Simulation summary

Calculations on calcite-type MgCO₃ (under biaxial strain of +0.5% in the (0001) plane) with TPSS yield a hole mass (harmonic mean over directions) of 3.324 m_e, an energy relative to the unstrained cell of 0.288 meV/atom and a mean in-plane stress, positive in tension of 1.413 GPa.
Experiment gives unstrained SiC (3C, F-43m) a hole mass of 0.45 m_e. With GLLB-SC, we obtain for 3C-SiC (under biaxial strain of +1.5% in the (110) plane) a hole mass (harmonic mean over directions) of 0.498 m_e.